{"formula": "4H-silicon carbide", "sg": "P63mc, No. 186", "case": "tantalum on the silicon site, 4H polytype, charge -1, spin 1, on the quasi-cubic site of Si, about C3v symmetry, nucleus: Si with 4 C at 1.83 to 1.90 Å, 3.14 Å from the atom with the most spin, mean of 6 alike", "xc": "r2SCAN on HSE06 geometries", "remark": "the isotropic part lacks core polarization", "isotropic ²⁹Si hyperfine coupling a [MHz]": -30.7, "axial ²⁹Si hyperfine coupling b (A∥ = a + 2b) [MHz]": -1.21}
{"formula": "c-silicon", "case": "selenium on a lattice site paired with tin on a lattice site, charge +1, spin 1/2, about C3v symmetry, nucleus: Si with 4 Si at 2.36 Å, 5.81 Å from the atom with the most spin, mean of 6 alike", "xc": "DD-PBE0 on HSE06 geometries", "remark": "probably depends on the cell's size; the isotropic part lacks core polarization", "isotropic ²⁹Si hyperfine coupling a [MHz]": -16.1, "axial ²⁹Si hyperfine coupling b (A∥ = a + 2b) [MHz]": -0.49}
{"formula": "zincblende Si0.5Ge0.5", "case": "mercury on the silicon site, an ordered alloy, charge -1, spin 1/2, about Cs symmetry, nucleus: Si with 4 Ge at 2.38 to 2.41 Å, 6.2 Å from the atom with the most spin", "xc": "r2SCAN on HSE06 geometries", "remark": "sensitive to the k-mesh; the isotropic part lacks core polarization", "isotropic ²⁹Si hyperfine coupling a [MHz]": -12.6, "axial ²⁹Si hyperfine coupling b (A∥ = a + 2b) [MHz]": -3.15}
{"formula": "beta-Si3N4", "sg": "P63/m", "case": "vanadium (V, which isn't a vacancy) on Si's site, charge -1, spin 1, about Cs symmetry, nucleus: Si with 4 N at 1.67 to 1.75 Å, 2.96 Å from the atom with the most spin, mean of 2 alike", "xc": "HSE06", "remark": "the isotropic part lacks core polarization", "isotropic ²⁹Si hyperfine coupling a [MHz]": -10.2, "axial ²⁹Si hyperfine coupling b (A∥ = a + 2b) [MHz]": -0.79}
{"formula": "alpha-quartz SiO2", "sg": "P3221", "case": "Zr on Si's site next to interstitial K, charge 0, spin 1/2, about C1 symmetry, nucleus: Si with 4 O at 1.58 to 1.63 Å, 3.23 Å from the atom with the most spin", "xc": "r2SCAN on HSE06 geometries", "remark": "this charge is never the stable one; the isotropic part lacks core polarization", "isotropic ²⁹Si hyperfine coupling a [MHz]": -6.61, "axial ²⁹Si hyperfine coupling b (A∥ = a + 2b) [MHz]": -0.60}